DFT results

| Crystal | Symmetry | Case | Functional | Oxygen-17 quadrupole coupling constant (QCC) [MHz] | Integrated spin magnetization in the atom's Voronoi volume [electrons] |
|---|---|---|---|---|---|
| alpha-quartz O₂Si | P3₂21, #154 | Au_{Si}, charge +1, spin 1, about C1 symmetry, nucleus: O with 2 Si at 1.60 to 1.63 Å, 4.17 Å from the atom with the most spin | r2SCAN on HSE06 geometries | -4.44 | 0.055 |